First-principles data

Calculations on the scandium nickel boride ScNi5B2 (space group Immm, No. 71) with DFT (r2SCAN) yield a G of 96.0 GPa, a Young modulus of 250 GPa, a ν of 0.30, a volumetric mass density of 7.18 g/cm³, a bulk modulus B of 212 GPa and a universal elastic anisotropy index of 0.87.
Calculations on molybdenum diselenide (space group P-6m2, No. 187) with r2SCAN+rVV10 yield an energy offset between the first and second valence bands of 1.27 eV.